Compound  Case  Theory  Remark  Interlayer spacing between the last cation layer of the film and the first electrode layer [angstrom]  out-of-plane buckling of the electrode's atomic layer adjacent to the film [angstrom]  net charge of the nearer electrode half by Bader partitioning, normalised to interface area [e/nm²]  Bader atomic charge averaged over the film's outermost O atoms [e]  Maximum protrusion of film oxygen beyond the film's outermost cations [angstrom]
shorted metal-ferroelectric-metal structure of Pca2_1 Hf$_{0.5}$Zr$_{0.5}$O$_2$(111) with Ru(0001) as top and bottom electrodes  6 cation planes thick, ordered alloy, hcp Ru strained to fit the film, abrupt single-domain model, polarization counted from cubic fluorite, with Zr in place of all the outermost cations at its top interface, polarized away from the top interface, at the interface that the polarization points toward  r²SCAN+rVV10  not checked against measurements  2.80  0.16  -0.76  -1.27  0.79